Within r²SCAN+rVV10, trigonal BiSCl (#156) is found to have a magnetization M of 0.00 μ_B/atom. Within r²SCAN+rVV10, monoclinic TlSbP₂Se₆ (#4) is found to have a magnetization M of 0.00 μ_B/atom. Within r2SCAN meta-GGA, cubic lithium lanthanum antimonide (Li₂LaSb) (#225) is found to have a magnetization M of 0.00 μ_B/atom. Within r²SCAN+rVV10, NaWO3(OH)·H2O (P21) is found to have a magnetization M of 0.00 μ_B/atom.